Calculated properties

4H-carborundum [P6_3mc], nearest-neighbor B_Si–Ga_Si pair, 4H polytype, charge -1, spin 1/2, on the hexagonal site of Si and the hexagonal site of Si, about C1 symmetry, nucleus: C with 1 B at 1.67 Å, 2 Si at 1.89 Å and 1 Ga at 2.15 Å, with the most spin by PBEsol on HSE06 geometries -> isotropic ¹³C hyperfine coupling constant 23.3 MHz, b(¹³C) (where A∥ = a + 2b) 24.7 MHz, N↑ − N↓ in the atom's Voronoi cell 0.261 electrons